{"formula": "α-quartz silica", "sg": "P3221", "case": "fluorine–aluminum defect pair (F_O–Al_Si), charge -1, spin 1/2, about C1 symmetry, nucleus: O with 2 Si at 1.61 to 1.65 Å, 1.65 Å from the atom with the most spin", "xc": "r²SCAN on HSE06 geometries", "remark": "this charge is never the stable one; in a test radical the isotropic part was over 25% off the all-electron value", "¹⁷O A_iso [MHz]": -88.4, "anisotropic ¹⁷O hyperfine coupling constant b (A∥ = a + 2b) [MHz]": -17.4}
{"formula": "monoclinic hafnium oxide", "sg": "P21/c", "case": "arsenic on the hafnium site (As_Hf), charge -2, spin 1/2, about C1 symmetry, nucleus: O with 3 Hf at 2.05 to 2.15 Å, 2.95 Å from the atom with the most spin", "xc": "r²SCAN on HSE06 geometries", "remark": "this charge is never the stable one; in a test radical the isotropic part was over 25% off the all-electron value", "¹⁷O A_iso [MHz]": -13.1, "anisotropic ¹⁷O hyperfine coupling constant b (A∥ = a + 2b) [MHz]": -1.88}